Computed values

Q: What does PBEsol ΔSCF on r2SCAN+rVV10 geometries give for a surface Ru atom (bonded to H and 9 Ru; level with the adsorbate-free surface's top heavy atom; one of 2 alike) beside reacted SiH2 (split into SiH (on Ru) and H (on Ru)) on pristine Ru(0001) (coverage 0.99 per nm²) (remark: its lab check passed, but had no case like this; other products may be lower)?
A: The core-level Ru 3d5/2 binding energy (from the Fermi level, calibrated to one measured line) is 279.69 eV and the core-level Ru 3d5/2 binding-energy shift (relative to the substrate's own line) is -0.30 eV.